First-principles data

compound; system; functional; remark; result
ferroelectric orthorhombic (Pca2_1) Hf0.5Zr0.5O2(111) sandwiched between short-circuited Ir(111) electrodes; 6 cation planes thick, ordered alloy, fcc Ir strained to fit the film, abrupt single-domain model, polarization counted from cubic fluorite, with 1/2 O removed and 1/2 F added for each outermost cation at its top interface, polarized toward the top interface; HSE06 band edges on the r²SCAN+rVV10 line-up; this method missed its lab check; "electron barrier (interface that the polarization points away from) 2.50 eV; electron barrier (interface that the polarization points toward) 2.48 eV; hole barrier (interface that the polarization points away from) 3.21 eV; hole barrier (interface that the polarization points toward) 3.24 eV"
wurtzite-phase AlN (0001) layer between two grounded Ti-terminated TiN (111) contacts; 8 cation planes thick, rock-salt TiN strained to fit the film, abrupt single-domain model, with 1/3 N removed for each outermost cation at its top interface, polarized toward the top interface; r²SCAN+rVV10; "the same calculation in HSE06 missed its lab check; sensitive to spin"; "electron barrier (interface that the polarization points away from) 2.12 eV; electron barrier (interface that the polarization points toward) 1.91 eV; hole barrier (interface that the polarization points away from) 2.81 eV; hole barrier (interface that the polarization points toward) 3.02 eV"
MFM capacitor at V = 0 (film: Pca21 Hf0.5Zr0.5O2 (001), both electrodes: TiN (111) with Ti termination); 8 cation planes thick, ordered alloy, rock-salt TiN strained to the film, abrupt single-domain model, polarization relative to cubic fluorite, Al in place of the metal of the electrode's first plane at the top interface, polarized toward the top interface; PBEsol with a finer k-mesh on r²SCAN+rVV10 geometries; "the same calculation in HSE06 missed its lab check; electrons in the film probably pin an interface's barrier; the film became distorted at an interface"; "electron barrier (interface that the polarization points away from) 0.80 eV; electron barrier (interface that the polarization points toward) 0.23 eV; hole barrier (interface that the polarization points away from) 3.24 eV; hole barrier (interface that the polarization points toward) 3.80 eV"
TiN(001)/P4mm-PbZr0.5Ti0.5O3(001)/TiN(001) capacitor under short-circuit boundary conditions; 16 cation planes thick, ending in (Zr,Ti)O2 below and PbO above, ordered alloy, rock-salt TiN strained to fit the film, abrupt single-domain model, polarized toward the top interface; spin-polarized r²SCAN+rVV10 on geometries relaxed without spin; "the same calculation in HSE06 missed its lab check; the electrode is strained by up to 5.5%; sensitive to spin"; "electron barrier (interface that the polarization points away from) 0.34 eV; electron barrier (interface that the polarization points toward) 0.22 eV; hole barrier (interface that the polarization points away from) 2.47 eV; hole barrier (interface that the polarization points toward) 2.58 eV"
a shorted capacitor of polar (Pca21) Hf0.5Zr0.5O2 (001) between RuAl(110) electrodes; 10 cation planes thick, ordered alloy, CsCl-type RuAl strained to fit the film, abrupt single-domain model, polarization counted from cubic fluorite; PBEsol with a finer k-mesh on r²SCAN+rVV10 geometries; the same calculation in HSE06 missed its lab check; "electron barrier (interface that the polarization points away from) 1.39 eV; electron barrier (interface that the polarization points toward) 1.43 eV; hole barrier (interface that the polarization points away from) 2.65 eV; hole barrier (interface that the polarization points toward) 2.60 eV"
shorted ferroelectric capacitor with P4mm PbZr0.5Ti0.5O3(001) meeting the terminal Ir plane of IrAl(001) at both interfaces; 16 cation planes thick, ending in (Zr,Ti)O2 below and PbO above, ordered alloy, CsCl-type IrAl strained to fit the film, abrupt single-domain model, polarized toward the top interface; PBEsol with a finer k-mesh on r²SCAN+rVV10 geometries; "the same calculation in HSE06 missed its lab check; the electrode is strained by up to 5.7%; sensitive to the k-mesh"; "electron barrier (interface that the polarization points away from) 1.12 eV; electron barrier (interface that the polarization points toward) 0.96 eV; hole barrier (interface that the polarization points away from) 1.28 eV; hole barrier (interface that the polarization points toward) 1.43 eV"
W(110)/w-Al0.67Sc0.33N(0001)/W(110) capacitor in short circuit; 8 cation planes thick, ordered alloy with zigzag chains of the rarer cation, bcc W strained to fit the film, abrupt single-domain model, with 1 N added for each outermost cation at its top interface, polarized away from the top interface; r²SCAN+rVV10; "the same calculation in HSE06 missed its lab check; an electrode reconstructed"; "electron barrier (interface that the polarization points away from) 2.40 eV; electron barrier (interface that the polarization points toward) 1.33 eV; hole barrier (interface that the polarization points away from) 0.61 eV; hole barrier (interface that the polarization points toward) 1.68 eV"
shorted ZrO2-based FeCAP (Pca21 phase, (001) orientation) with CoSi2(001) electrodes terminated by cobalt; 8 cation layers, fluorite (C1) CoSi2 pseudomorphic to the film, single ferroelectric domain, abrupt junctions, P relative to centrosymmetric cubic fluorite; RPBE on r²SCAN+rVV10 geometries; the same calculation in HSE06 missed its lab check; "electron barrier (interface that the polarization points away from) 1.13 eV; electron barrier (interface that the polarization points toward) 2.57 eV; hole barrier (interface that the polarization points toward) 1.39 eV"
short-circuited Mo(110)/Pca2_1-ZrO2(001)/Mo(110) heterostructure; thickness 8 cation planes, bcc Mo matched in-plane to the film, ideal abrupt single-domain model, P measured from the cubic fluorite reference, per outermost cation at the top interface 1/2 O taken out and 1/2 F put in, P directed at the top interface; PBEsol on r²SCAN+rVV10 geometries; the same calculation in HSE06 missed its lab check; "electron barrier (interface that the polarization points away from) 1.22 eV; electron barrier (interface that the polarization points toward) 1.37 eV; hole barrier (interface that the polarization points away from) 2.62 eV; hole barrier (interface that the polarization points toward) 2.47 eV"
a shorted capacitor of tetragonal (P4mm) PbZr0.5Ti0.5O3 (001) between Ni(001) electrodes; 16 cation planes thick, ending in (Zr,Ti)O2 below and PbO above, ordered alloy, fcc Ni strained to fit the film, single domain, polarized toward the top interface; RPBE on r²SCAN+rVV10 geometries; the same calculation in HSE06 missed its lab check; "electron barrier (interface that the polarization points away from) 1.32 eV; electron barrier (interface that the polarization points toward) 0.90 eV; hole barrier (interface that the polarization points away from) 1.17 eV; hole barrier (interface that the polarization points toward) 1.60 eV"
tetragonal P4mm BaTiO3(001) ferroelectric capacitor with Fe(001) electrodes under short-circuit boundary conditions; 16 cation planes thick, ending in TiO2 below and BaO above, bcc Fe strained to fit the film, abrupt single-domain model, polarized away from the top interface, reached by spontaneous reversal from the opposite polarity; r²SCAN+rVV10; "the same calculation in HSE06 missed its lab check; carriers spilled into the film in r2SCAN+rVV10, so barriers and fields reflect a pinned band edge, not the interface"; "electron barrier (interface that the polarization points away from) -0.11 eV; electron barrier (interface that the polarization points toward) -0.14 eV; hole barrier (interface that the polarization points away from) 2.33 eV; hole barrier (interface that the polarization points toward) 2.37 eV"
a shorted capacitor of polar (Pca21) Hf0.5Zr0.5O2 (001) between W(110) electrodes; 8 cation planes thick, ordered alloy, bcc W strained to fit the film, abrupt single-domain model, polarization counted from cubic fluorite, with Sc in place of all the outermost cations and 1/2 O removed for each outermost cation at its top interface, polarized toward the top interface; r²SCAN+rVV10; "the same calculation in HSE06 missed its lab check; the film became distorted at an interface"; "electron barrier (interface that the polarization points away from) 1.40 eV; electron barrier (interface that the polarization points toward) 0.79 eV; hole barrier (interface that the polarization points away from) 3.20 eV; hole barrier (interface that the polarization points toward) 3.81 eV"
tetragonal P4mm KNbO3(001) ferroelectric capacitor with Fe(001) electrodes under short-circuit boundary conditions; KO-terminated film of 17 cation planes, bcc Fe electrodes coherently strained to the film, sharp interfaces, monodomain; RPBE on r²SCAN+rVV10 geometries; "the same calculation in HSE06 missed its lab check; sensitive to the k-mesh; carriers spilled into the film in r2SCAN+rVV10, so barriers and fields reflect a pinned band edge, not the interface"; "electron barrier (interface that the polarization points away from) 0.30 eV; electron barrier (interface that the polarization points toward) -0.47 eV; hole barrier (interface that the polarization points away from) 1.34 eV; hole barrier (interface that the polarization points toward) 2.10 eV"
short-circuited Mo(110)/Pca2_1-HfO2(001)/Mo(110) heterostructure; 8 cation planes thick, bcc Mo strained to fit the film, abrupt single-domain model, polarization counted from cubic fluorite, with 1/2 O removed for each outermost cation at its top interface, polarized away from the top interface; r²SCAN+rVV10; the same calculation in HSE06 missed its lab check; "electron barrier (interface that the polarization points away from) 1.71 eV; electron barrier (interface that the polarization points toward) 2.50 eV; hole barrier (interface that the polarization points away from) 3.29 eV; hole barrier (interface that the polarization points toward) 2.50 eV"
Al(111)/Al0.67Sc0.33N(0001)/Mo(110) capacitor, listed top to bottom, with wurtzite Al0.67Sc0.33N, short-circuited; 8 cation planes thick, ordered alloy with zigzag chains of the rarer cation, bcc Mo and fcc Al strained to fit the film, abrupt single-domain model, polarized toward the top interface; PBEsol with a finer k-mesh on r²SCAN+rVV10 geometries; the same calculation in HSE06 missed its lab check; "electron barrier (interface that the polarization points away from) 0.79 eV; electron barrier (interface that the polarization points toward) 0.84 eV; hole barrier (interface that the polarization points away from) 2.03 eV; hole barrier (interface that the polarization points toward) 1.98 eV"
short-circuited stack of SrO-terminated SrRuO3(001) bottom electrode, tetragonal P4mm BaTiO3 (001) film and Al(001) top electrode; 17 cation layers ending in TiO2, cubic perovskite SrRuO3 and fcc Al coherently strained to the film, ideal abrupt interfaces, single-domain, P ↓; LDA on r²SCAN+rVV10 geometries; "the same calculation in HSE06 missed its lab check; an electrode reconstructed; sensitive to spin; carriers spilled into the film in r2SCAN+rVV10, so barriers and fields reflect a pinned band edge, not the interface"; "electron barrier (interface that the polarization points away from) -0.30 eV; electron barrier (interface that the polarization points toward) 0.03 eV; hole barrier (interface that the polarization points away from) 2.08 eV; hole barrier (interface that the polarization points toward) 1.75 eV"
MFM capacitor at V = 0 (film: Pca21 HfO2 (001), both electrodes: TiB2 (0001) with Ti termination); 8 cation layers, mismatch taken up by straining the AlB2-type TiB2, abrupt interfaces, no domain walls, P = 0 taken at cubic fluorite; spin-polarized r²SCAN+rVV10 on geometries relaxed without spin; the same calculation in HSE06 missed its lab check; "electron barrier (interface that the polarization points away from) 1.09 eV; electron barrier (interface that the polarization points toward) 0.66 eV; hole barrier (interface that the polarization points away from) 3.85 eV; hole barrier (interface that the polarization points toward) 4.28 eV"
Pt(111)/w-Al0.67Sc0.33N(0001)/Pt(111) capacitor in short circuit; 8 cation planes thick, ordered alloy with zigzag chains of the rarer cation, fcc Pt strained to fit the film, abrupt single-domain model, with 1 N removed and 1 O added for each outermost cation at its top interface, polarized toward the top interface; PBEsol on r²SCAN+rVV10 geometries; "the same calculation in HSE06 missed its lab check; a band edge is near the Fermi level in r2SCAN+rVV10, so carriers may spill into the film"; "electron barrier (interface that the polarization points away from) 1.27 eV; electron barrier (interface that the polarization points toward) -0.22 eV; hole barrier (interface that the polarization points away from) 1.07 eV; hole barrier (interface that the polarization points toward) 2.56 eV"
a shorted capacitor of tetragonal (P4mm) KNbO3 (001) between Co-ended CoAl(001) electrodes; 16 cation planes thick, ending in NbO2 below and KO above, CsCl-type CoAl strained to fit the film, abrupt single-domain model, polarized toward the top interface, reached by spontaneous reversal from the opposite polarity; LDA on r²SCAN+rVV10 geometries; "the same calculation in HSE06 missed its lab check; sensitive to the k-mesh; carriers spilled into the film in r2SCAN+rVV10, so barriers and fields reflect a pinned band edge, not the interface"; "electron barrier (interface that the polarization points away from) 0.23 eV; electron barrier (interface that the polarization points toward) -0.23 eV; hole barrier (interface that the polarization points away from) 1.29 eV; hole barrier (interface that the polarization points toward) 1.75 eV"